{"compound": "Ir2MnHf4", "space_group": "R-3m, No. 166", "method": "r²SCAN", "interband imaginary permittivity ε″ at 0.5 eV": 22, "interband imaginary permittivity ε″ at 0.75 eV": 22, "interband imaginary permittivity ε″ at 1 eV": 18, "interband imaginary permittivity ε″ at 1.25 eV": 16, "interband imaginary permittivity ε″ at 1.5 eV": 17, "interband imaginary permittivity ε″ at 2 eV": 17}
{"compound": "Bi2Y2Ca", "space_group": "P4/mbm, No. 127", "method": "r2SCAN+rVV10", "percentage of solar radiation absorbed by an opaque slab [%]": 57, "visible transmittance T_vis at a film thickness of 10 nm [%]": 36, "spectral width of the indefinite-permittivity range [eV]": 0.00, "average imaginary part of the interband relative permittivity (800–2500 nm)": 19}